Compound & Space group & Theory & net magnetic moment μ [μB per atom] \\
\hline
KBaP3O9 & P-1, No. 2 & r2SCAN+rVV10 & 0.0 \\
Hf2N & P42/mnm & r²SCAN & 0.0 \\